{"formula": "La+P co-substituted Hf0.5Zr0.5O2 with the tetragonal P42/nmc structure (cation-site fractions: 9.38% La, 9.38% P)", "case": "zero external stress, random alloy modelled by one Hf13Zr13La3P3O64 SQS", "xc": "HSE06 on r2SCAN+rVV10 geometries", "remark": "the same calculation in r2SCAN+rVV10 missed its lab check; the tetragonal cell is distorted, and is tetragonal only on average", "energy above the monoclinic phase [meV per formula unit]": -110.5}
{"formula": "SnS2 monolayer capped by HfSSe (S-Hf-Se from the bottom), with the cap layer shifted 5/12 of the long in-plane cell diagonal from AbC CbA stacking", "case": "stacking written bottom to top (capitals = anions), both layers on one strained lattice, AbC AcB at 1/3", "xc": "r2SCAN+rVV10", "remark": "not checked against measurements", "E − E(AbC AcB) [meV per unit cell]": 5.81, "van der Waals gap (distance between facing atomic planes) [Å]": 3.163, "potential step ΔV (upper minus lower vacuum) [mV]": -18.5}
{"formula": "oxygen vacancy in amorphous In–Sn–Zn–O (In:Sn:Zn = 3:1:2)", "case": "mean across sites, EF at CBM, reservoir ½O2", "xc": "HSE06", "remark": "a learned potential made the glass; not checked against measurements", "formation energy of the defect in the +2 charge state [eV]": 2.15}
{"formula": "isolated Ta adatom on strained Cu(110) (in-plane εxx = εyy = −3%)", "xc": "r2SCAN+rVV10", "remark": "this method missed its lab check on metal adatoms; the adatom is metastable, as it's lower once it enters or rearranges the surface; the adatom is partly embedded, or the surface buckles under it", "ΔE_ads from the free atom (negative = exothermic) [eV]": -5.647}
{"formula": "cobalt disilicide", "sg": "Fm-3m", "case": "V_Co–H complex", "xc": "RPBE on rescaled r2SCAN geometries", "remark": "not checked against measurements", "log10 of the vacancy concentration per host atom required to trap 50% of the H at 100 °C": -6.1, "log10 of the vacancy concentration per host atom required to trap 50% of the H at 400 °C": -3.7, "log10 of the vacancy concentration per host atom required to trap 50% of the H at 800 °C": -2.6}
{"formula": "nickel", "sg": "Fm-3m", "case": "freestanding NW (wire axis ∥ [111], D = 0.47 nm), 10 atoms in one repeat length", "xc": "r2SCAN on rescaled PBEsol geometries", "remark": "a lower magnetic state may have been missed", "DOS at EF [states/(eV atom)]": 0.439}
{"formula": "the first transition state in the aqueous oxidation of the Si-Ge bond of SiH(GeH3)(OH)-GeH3 (a cluster model of SiGe) by H2O2 with HCl", "case": "3 further explicit waters, etchant at 1 mol/L, its parts already together, multistep oxidation; at this point: Si-O forms and H transfer", "xc": "ωB97M-V/SMD//B3LYP-D4", "WBI(Si–Ge_leaving)": 0.97, "intrinsic atomic orbital (IAO) charge on the Si center [e]": 0.68, "q_IAO(leaving Ge) [e]": 0.23, "Wiberg bond index of the forming Si–O bond": 0.42}
{"formula": "GeO2/Ge(001) interface", "case": "Ge atom (bonded to 4 O at 1.72 to 1.74 Å; 4.9 Å into the amorphous GeO2 from the interface) in a stack", "xc": "r2SCAN ΔSCF on HSE06 geometries", "remark": "atoms' shifts narrowly missed their lab check; one small model of the interface; includes this model's interface dipole", "Ge 2p chemical shift from the average binding energy in the bulk-like region of the elemental Ge [eV]": 2.20}
{"formula": "aqueous-phase scission of the tantalum–oxygen bond in TaO(OH)2-OTaO(OH)2 (a molecular model for Ta2O5) by H2O2 (whose oxygen–oxygen bond stays intact)", "case": "plus 3 explicit H2O, etchant conc. 1 M, route beginning with attachment of the incoming group to the metal", "xc": "ωB97M-V/C-PCM//B3LYP-D4", "remark": "this method missed its lab check; the metal has fewer neighbors than in many solids, so may react far more easily than its film; the metal may hold too few waters; ωB97M-V's barriers on metals are below measured ones; forms with a further bridge, which can be much lower, were left out", "largest free energy barrier at 25 °C measured from the reactants or any preceding on- or off-pathway minimum [kJ/mol]": 97.5, "log10 of the per-bond transition state theory rate in s⁻¹ at 25 °C in 1 M etchant": -4.3}
{"formula": "fully OH-capped 4H-SiC(0001) surface, one OH per topmost Si", "case": "ordered monolayer of the silanetriol C2H8O3Si (O-H* + R-Si(OH)3 → O-Si(OH)2R* + H2O, R = ethyl), coverage 3.49 molecules nm⁻², 2 per surface cell", "xc": "optB88-vdW on rev-vdW-DF2 geometries", "remark": "not checked against measurements; on the hexagonally stacked one of this polytype's two terraces; the silanes aren't cross-linked", "SAM formation energy per molecule vs the unfunctionalized surface and gas-phase precursor (negative if exothermic) [eV]": -0.82}
{"formula": "Mn at the (21-31) TB in hcp Ru", "case": "Ru substitutional site, 3.5 Å off the boundary plane, 1 solute/0.93 nm²", "xc": "r²SCAN", "remark": "this method missed its lab check", "segregation energy ΔE_seg from a bulk Ru substitutional site (negative if bound) [eV]": -0.17}
{"formula": "Ag_Mo in the outermost atomic layer of Mo(100)", "xc": "r2SCAN+rVV10 on rescaled rev-vdW-DF2 geometries", "remark": "the same calculation in rev-vdW-DF2 missed its lab check on pure metals", "substitutional energy of Ag at the Mo site (μ_Ag and μ_Mo from the pure solids) [eV]": -0.49, "E_seg (vs. equivalent site 4.6 Å deep, negative when this site is preferred) [eV]": -2.66}
{"formula": "an O vacancy near the interface of SiO2 on Si(001)", "case": "5.9 Å into the amorphous SiO2 from interface 1, total charge 0, reaction: Si-Si + a free H atom → Si• + H-Si, or a bridge of H", "xc": "LC-ωPBE", "remark": "one path at one site in one model; an end point may not be fully relaxed; may include a change elsewhere in the stack; the path dips below its start; not checked against measurements", "energy of the initial state relative to the neutral site alone and an isolated H atom [eV]": 0.05}
{"formula": "Sc- and H-doped o-Hf0.5Zr0.5O2 (Pca2₁), Sc on 6.25% of cation sites and H on 3.12% of anion sites", "case": "stress-free, single Hf15Zr15Sc2O62H2 special quasirandom structure, collective polarization reversal through the Pbcm intermediate with oxygen crossing the cation planes", "xc": "PBEsol", "remark": "the same calculation in r2SCAN+rVV10 missed its lab check; real films switch at far lower fields", "intrinsic Ec from the steepest slope of the path (forward) [MV/cm]": 15.4, "intrinsic Ec from the steepest slope of the path (backward) [MV/cm]": 15.3}
{"formula": "GaAlAs2 in the P-4m2 structure with 12.5% C occupancy of the Al sublattice (1.4×10²¹ cm⁻³)", "case": "atomically ordered alloy, neutral dopants on a regular lattice, r2SCAN cell of the dopant-free crystal, SOC off", "xc": "TASK on r2SCAN geometries", "remark": "not checked against measurements", "calculated doping-induced change in the separation of the host-like conduction and valence band edges [eV]": -0.148}
{"formula": "aqueous cleavage of the Si-O bond of Si(OH)F2-OH by HO2⁻ (keeping its O-O bond)", "case": "microsolvated by 3 extra waters, 1 mol/L etchant, associative route", "xc": "r2SCAN-D4/SMD//B3LYP-D4", "remark": "this method missed its lab check; the change with temperature is unreliable", "log10 of the per-bond transition state theory rate in s⁻¹ at 80 °C in 1 M etchant": 0.6}
{"formula": "shorted PbTiO3 FeCAP (P4mm phase, (001) orientation) with SrO-terminated SrRuO3(001) on both sides", "case": "17 cation planes thick, ending in TiO2, cubic perovskite SrRuO3 strained to fit the film, abrupt single-domain model, with Nb in place of all the outermost cations at its top interface, polarized away from the top interface, reached by spontaneous reversal from the opposite polarity", "xc": "TASK on r2SCAN+rVV10 geometries", "remark": "not checked against measurements; sensitive to the k-mesh; carriers spilled into the film in r2SCAN+rVV10, so barriers and fields reflect a pinned band edge, not the interface", "out-of-plane electric field Ez inside the film (negative if antiparallel to P) [MV/cm]": -2.0}
{"formula": "Ge dangling bond (backed by two Si and one Ge) with added OH near the interface of SiO2 on relaxed Si0.5Ge0.5(001)", "case": "in the Si0.5Ge0.5, 0.5 Å away from interface 2", "xc": "HSE06", "remark": "one site in one model; a metastable level; a lower structure may be missing; the passivant doesn't stay bonded at the defect; the defect moves or rebonds away from this site; its rebonding leaves an atom further out short of a bond; its depth differs with its charge; this method missed its lab check", "Fermi level position above the Si0.5Ge0.5 VBM where the stable charge state changes between -1 and -2 [eV]": 0.85}
{"formula": "amorphous Ga-Zn oxide (Ga:Zn = 1:1)", "case": "O atom (neighbours Ga at 1.85 Å (which has 4 O), Ga at 1.86 Å (5 O), Zn at 2.00 Å (4 O); 1.65 Å from the defect) at an O vacancy (charge +2; the missing O was bonded to 2 Ga and 1 Zn; nearest metals Zn at 1.8 Å, Ga at 2.0 Å, Ga at 2.4 Å, Ga at 3.0 Å and Zn at 3.2 Å)", "xc": "r2SCAN with a full core hole", "remark": "such values missed their lab check; a learned potential made the glass", "O K-edge absorption onset shift relative to the same atom without the defect [eV]": 0.14, "O K-edge absorption centroid shift relative to the same atom without the defect [eV]": 0.08}
{"formula": "interstitial O near the SiO2/Si0.75Ge0.25(001) interface, with the Si0.75Ge0.25 strained to Si", "case": "distance to interface 1 = 2.4 Å, in a-SiO2, CN(Si) = 2 at q = 0, CN(Si) = 2 at q = -2", "xc": "TASK", "remark": "one site in one model; the defect moves or rebonds away from this site; its depth differs with its charge; the same calculation in HSE06 missed its lab check", "U_eff (q = -1) [eV]": 0.54}
{"formula": "amorphous In-Zn mixed oxide with a molar In-to-Zn ratio of 5:1", "case": "In atom (bonded to 6 O; 3.68 Å from the defect) at an O vacancy holding one H (charge +1; as H on metal; the missing O was bonded to 1 In and 2 Zn; nearest metals Zn at 1.8 Å, Zn at 1.9 Å, In at 2.0 Å, In at 3.2 Å and In at 3.7 Å)", "xc": "HSE06 on r2SCAN geometries", "remark": "such values missed their lab check, which had only other elements; a learned potential made the glass", "¹¹⁵In nuclear quadrupole coupling constant (C_Q) [MHz]": -243}
{"formula": "silicon carbodiimide nitride", "sg": "Aea2", "case": "Hf substituting for C (Hf_C)", "xc": "HSE06", "remark": "this charge state isn't settled", "shortest Hf–N bond length, q = -3 [Å]": 1.92, "displacement of Hf from the lattice site in charge state -3 [Å]": 1.68, "shortest Hf–N bond length, q = -4 [Å]": 1.90, "displacement of Hf from the lattice site in charge state -4 [Å]": 1.28}
{"formula": "gallium monophosphide", "sg": "F-43m", "case": "As substituting for Ga at the Ga-core 60° perfect dislocation, Burgers vector 1/2⟨110⟩, line along ⟨110⟩, glide plane (111), core structure: glide set, with a 5/7 ring and a single period, one defect per 15.4 Å of line", "xc": "r²SCAN", "remark": "not checked against measurements", "ε(+2/+1) − E_VBM in the bulk [eV]": 0.43, "ε(+1/0) − E_VBM in the bulk [eV]": 0.87}
{"formula": "gas-phase ion-pair formation e⁻ + La(tBu)Cl2 → La(tBu)Cl⁺ (rearranged) + Cl⁻ + e⁻", "xc": "CCSD(T)//ωB97X-D3(BJ)", "remark": "not checked against measurements", "minimum energy thermochemically required for the reaction at 0 K [eV]": 6.90}
{"formula": "amorphous mixed oxide of indium, gallium and zinc in the atomic proportions 3:2:1", "case": "nearest metal to an H on metal at an O vacancy holding two H (charge 0)", "xc": "LAK ΔSCF on r2SCAN geometries", "remark": "not checked against measurements; a learned potential made the glass", "In 3d XPS binding-energy shift from the element's average in the defect-free film (mean over 6 In-occupied sites) [eV]": -0.08, "minimum In 3d core-level shift (CLS) across 6 In sites, referenced to the mean In binding energy in the defect-free film [eV]": -0.78, "In 3d binding energy minus its mean over In atoms in the defect-free film, highest of 6 sites where the atom in question is In [eV]": 0.65, "1-standard-deviation spread of the In 3d XPS chemical shift over the 6 sites at which that atom is indium [eV]": 0.48}
{"formula": "β-Ga2O3", "sg": "C2/m", "case": "Fe on Ga's site, octahedral Ga site, charge +1, 2 unpaired electrons, no free-carrier scattering, 1e20 defects/cm³, averaged over directions", "xc": "HSE06 (partly with r2SCAN force constants) + T-matrix and Boltzmann transport", "remark": "the same calculation in r2SCAN missed its lab check on dopants that give free carriers; leaves out scattering by the defect's spin or reorientation; the change in the bonds probably reaches beyond the atoms calculated", "LTC at 300 K with the defect modelled solely by its mass difference ΔM [W/(m·K)]": 16.2}
{"formula": "additional adsorbed H atom on IrSi(011) (setting b < a < c) with Si termination and a precoverage of 12.7 H per nm²", "case": "surface cell area 1.57 nm²", "xc": "rev-vdW-DF2", "remark": "this method missed its lab check on clean surfaces", "formation energy relative to H2(g) [eV]": -0.26, "adsorption energy difference from the bare surface (positive if weaker) [eV]": 0.10}
{"formula": "m-zirconium(IV) oxide", "case": "Ta–N defect pair (Ta_Zr–N_O), charge -1, spin 1/2, on the O site with 4 Zr at a mean 2.21 Å, about C1 symmetry, nucleus: Zr with 7 O at 2.05 to 2.29 Å, 3.48 Å from the atom with the most spin", "xc": "r2SCAN on HSE06 geometries", "remark": "hardly checked against measurements for such a metal; the isotropic part lacks core polarization; in a test radical the isotropic part was over 25% off the all-electron value", "anisotropic component (A∥ − A_iso)/2 of the ⁹¹Zr hyperfine tensor [MHz]": 0.55}
{"formula": "MgO", "sg": "Fm-3m", "case": "F on O's site next to Sc on Mg's site, charge 0, spin 1, about Cs symmetry, nucleus: O with 5 Mg at 2.02 to 2.14 Å and 1 Sc at 2.19 Å, 2.19 Å from the atom with the most spin, mean of 2 alike", "xc": "DD-PBE0 on HSE06 geometries", "remark": "the ground state is unsure", "isotropic ¹⁷O HFCC [MHz]": -24.2, "anisotropic part b of the ¹⁷O hyperfine interaction (A∥ = a_iso + 2b) [MHz]": -3.16, "nuclear quadrupole coupling constant of ¹⁷O [MHz]": -0.93, "spin density integrated over the atom's Voronoi cell [electrons]": 0.061}
{"formula": "short-circuited MoN(0001)/Al0.86B0.14N(0001)/MoN(0001) capacitor with a wurtzite film and Mo-terminated electrodes", "case": "8 cation planes thick, ordered alloy with zigzag chains of the rarer cation, NiAs-type MoN strained to fit the film, single domain", "xc": "r2SCAN+rVV10", "remark": "not checked against measurements", "average out-of-plane polar cation–anion displacement in the bulk [Å]": 0.56}
{"formula": "[As(C3H2O4)(OH)2]⁻ in aqueous solution", "case": "seesaw, singlet, ligand bound by 2 carboxyl O; ligand, in any protonation state: malonate", "xc": "ωB97M-V/SMD//B3LYP-D4 with no outer waters", "IAO charge on As [e]": 1.38, "q_IAO(malonate) [e]": -1.47, "average OH ligand charge (IAO) [e]": -0.45, "q_IAO(most positive H) [e]": 0.406}
{"formula": "hydroxylated α-Al2O3(0001) slab carrying 15.3 bridging OH groups per square nanometre", "case": "reaction O-AlH2(NMe3)* + H2O → O-AlH(OH)(NMe3)* + H2 (co-reactant's ligand exchange; following O-H* + AlH3(NMe3) → O-AlH2(NMe3)* + H2; the grafted Al is bonded to one O and one OH of the surface), 1.37 nm² supercell", "xc": "r2SCAN+rVV10", "H···H distance at the TS (bond formation) [Å]": 0.84, "TS bond length of the new Al-O bond [Å]": 3.73, "saddle-point distance R(O···H) of the bond broken in the reaction [Å]": 1.53, "saddle-point distance R(Al···H) of the bond broken in the reaction [Å]": 1.90}